amorphous ternary oxide containing gallium and zinc in a mole ratio of 1 to 1, Ga atom (bonded to 4 O and 1 H; to 4 O without the defect; 1.86 Å from the defect) at an O vacancy holding one H (charge +1; as H on metal; the missing O was bonded to 2 Ga and 1 Zn; nearest metals Ga at 1.8 Å, Ga at 1.9 Å, Zn at 2.6 Å, Zn at 2.9 Å and Ga at 3.3 Å) by r2SCAN meta-GGA (remark: such values missed their lab check; a learned potential made the glass) → ⁷¹Ga quadrupole coupling constant (C_Q) -21.9 MHz, EFG asymmetry parameter η 0.52
TiN(100) surface with one Ti atom 0.2 Å below it replaced by S, S relaxes off the site by rev-vdW-DF2 (remark: run without spin, though it may be magnetic; metastable, as the impurity lies over 1 eV lower away from the site) → vertical position of S above the clean surface's outermost atoms 0.99 Å, S offset from the lattice site 1.62 Å, nearest S–N separation 1.74 Å, nearest S–Ti separation 2.35 Å, Bader effective charge of S 0.52 e, maximal displacement magnitude among host atoms 0.20 Å
the aqueous cleavage of the Si-O bond of Si(NH2)2(OH)-OSiH3 (a cluster model of silicon oxynitride) by F⁻ with NH4⁺, 3 further explicit waters, etchant at 1 mol/L, its parts already together, associative path by r2SCAN-D4/SMD//B3LYP-D4 (remark: this method missed its lab check) → ΔG of the reactant complex vs. separated reactants (25 °C) 10.0 kJ mol⁻¹, relative Gibbs energy of TS1 (Si-O bond forming and H transfer, 25 °C, separated reactants taken as zero) 55.1 kJ mol⁻¹, Gibbs free energy of the first intermediate (adduct) relative to the separated reactants at 25 °C -5.6 kJ mol⁻¹, G_rel of the 2nd TS (H transfer, 25 °C, reference: reactants at infinite separation) 14.8 kJ mol⁻¹, Gibbs free energy change from the separated reactants to the second intermediate, an adduct, at 25 °C -14.1 kJ mol⁻¹, Gibbs energy of the third activated complex (Si-F bond forming) minus the summed Gibbs energies of the individual reactants at 25 °C 20.5 kJ mol⁻¹
CdTe (F-43m) with Li on 1.56% of the Cd sites (2.3×10²⁰ cm⁻³), periodic array of neutral dopants, at the undoped r2SCAN+rVV10 lattice, no spin-orbit coupling by r2SCAN meta-GGA (remark: the same calculation in HSE06 missed its lab check) → theoretical Δ(E_C − E_V) on doping for the host-like band edges 0.026 eV